Computed values

[r²SCAN+rVV10] EuS2 [I4/mcm, #140] (remark: the magnetic order is undecided): maximum atomic magnetic moment μ_max = 6.78 μ_B, saturation magnetic polarisation Js = 1.24 T, magnitude of the spin polarization at the Fermi level = 100 %, FM stabilisation energy against the most favourable competing order = 4 meV per magnetic atom
[hybrid DFT (HSE06)] NiFeS4 [P21/c, #14]: maximum atomic magnetic moment μ_max = 1.47 μ_B, saturation magnetic polarisation Js = 0.00 T, FM stabilisation energy against the most favourable competing order = -37 meV per magnetic atom
[r²SCAN+rVV10] Ru2O5 [C2/c, #15]: maximum atomic magnetic moment μ_max = 0.95 μ_B, saturation magnetic polarisation Js = 0.00 T, magnitude of the spin polarization at the Fermi level = 0.0 %, FM stabilisation energy against the most favourable competing order = -100 meV per magnetic atom
[r²SCAN+rVV10] K2NiBr4 [I4/mmm, #139]: maximum atomic magnetic moment μ_max = 1.45 μ_B, saturation magnetic polarisation Js = 0.00 T, FM stabilisation energy against the most favourable competing order = -200.7 meV per magnetic atom
[r²SCAN+U] FeMoF6 [P4/m, #83]: maximum atomic magnetic moment μ_max = 4.06 μ_B, saturation magnetic polarisation Js = 0.00 T, FM stabilisation energy against the most favourable competing order = -102 meV per magnetic atom
[DFT (r2SCAN)] ThMn2Co3 [P6/mmm]: maximum atomic magnetic moment μ_max = 3.17 μ_B, saturation magnetic polarisation Js = 1.33 T, magnitude of the spin polarization at the Fermi level = 66 %, FM stabilisation energy against the most favourable competing order = 54 meV per magnetic atom
[DFT (PBE)] Fe3CuN [Pm-3m]: maximum atomic magnetic moment μ_max = 2.12 μ_B, saturation magnetic polarisation Js = 1.50 T, magnitude of the spin polarization at the Fermi level = 62 %, FM stabilisation energy against the most favourable competing order = 26 meV per magnetic atom; vs lab value: Fe3CuN (Pm-3m): saturation magnetisation = 1.6992 T (300 K, 10 nm thick polycrystalline film)
[r²SCAN+U] CaMoF6 [P4/mnc, #128] (remark: the magnetic order is undecided): maximum atomic magnetic moment μ_max = 1.10 μ_B, saturation magnetic polarisation Js = 0.16 T, FM stabilisation energy against the most favourable competing order = 0.0 meV per magnetic atom
[DFT (r2SCAN)] BaCoMnS4 [I-4, #82]: maximum atomic magnetic moment μ_max = 2.99 μ_B, saturation magnetic polarisation Js = 0.00 T
[DFT (r2SCAN)] Sr2CuFeN2 [P42/mnm, #136]: maximum atomic magnetic moment μ_max = 2.40 μ_B, saturation magnetic polarisation Js = 0.00 T, FM stabilisation energy against the most favourable competing order = -20 meV per magnetic atom
[r²SCAN+rVV10] CsFeSeS [C2/m, #12]: maximum atomic magnetic moment μ_max = 3.26 μ_B, saturation magnetic polarisation Js = 0.00 T
[r²SCAN+U] Ni7In2Si8O26 [P1] (remark: the magnetic order is undecided): maximum atomic magnetic moment μ_max = 1.71 μ_B, saturation magnetic polarisation Js = 0.16 T, FM stabilisation energy against the most favourable competing order = -1 meV per magnetic atom